Simulation summary

We ran DFT (r2SCAN) on Nb2HfN [P4/nmm] and found that its resistivity ρ at 300 K is 40 μΩ·cm.
When Ga2PdPtTi2 [P-6m2] (at 12 GPa) is calculated with DFT (r2SCAN), the lowest q = 0 optical phonon frequency ν_opt (minus sign if imaginary) is 80.60 cm⁻¹.
When AuCsF6 [R-3m] (-0.5% biaxial strain in the (0001) plane) is calculated with PET-MAD-S 1.6 (machine-learned potential), the cell volume per atom is 19 Å3/atom.
When TaLaAsO [P4/nmm] (on the lattice of LaTaPO) is calculated with DFT (PBEsol), the average nearest-neighbour interatomic distance is 2.489 Å and the avg. NN distance at the As site (4 neighbors) is 2.643 Å.
When ordered ZnS0.5Se0.5 [P3m1] (at 2 GPa) is calculated with DFT (r2SCAN), the calculated Eg^dir is 2.196 eV.
We ran rev-vdW-DF2 on Ru4NbHfTi2 [P4/mmm] and found that its cell volume per atom is 15 Å3/atom.
When Ni2TaTiSi2 [Amm2] is calculated with MACE-MPA-0 (machine-learned potential) (remark: doubtful: it relaxed to a cell whose proportions differ from the given one's by over 8%; without LO-TO splitting), the ω_max(Γ) is 346 cm⁻¹.
When MgCaSe2 [P4/mmm] is calculated with WC, the ΔE_mix vs. Fm-3m MgSe and Fm-3m CaSe is 53.50 meV per atom.
When AcCsF4 [P4/mmm] is calculated with PBEsol+SOC, the lowest q = 0 optical phonon frequency ν_opt (minus sign if imaginary) is 62.35 cm⁻¹.
We ran DFT (PBEsol) on BiTlAg2Cl6 [R3] (+2% biaxial strain in the (0001) plane) (remark: without LO-TO splitting) and found that its ω_max(Γ) is 249 cm⁻¹.
We ran DFT (PBEsol) on ZnCo4Cr3 [R-3m] and found that its heat of formation is 0.1 eV/atom.
When AlW2Sb3 [P-4m2] is calculated with DFT (PBEsol), the ρ0 × λ (∥ c) is 32.81 10⁻¹⁶ Ω m².
We ran GW (G0W0 from HSE06) on ordered Zn0.5Cd0.25Hg0.25S0.75Se0.25 [Pm] (-1.2% biaxial strain in the (001) plane) and found that its calculated Eg^dir is 1.847 eV.
We ran PET-OMAD-S (machine-learned potential) on CaPtCu4 [P-6m2] and found that its cell volume per atom is 15 Å3/atom.
We ran DFT (PBEsol) on Cd3Al3Sb2AsSe3 [Cm] and found that its longitudinal sound velocity vl (polycrystalline) is 4.181 km/s, its aggregate shear-wave velocity VS is 2.182 km/s and its θD^el is 241.4 K.
We ran DFT (r2SCAN) on InAg2O4 [I41/a] and found that its cell volume per atom is 12 Å3/atom.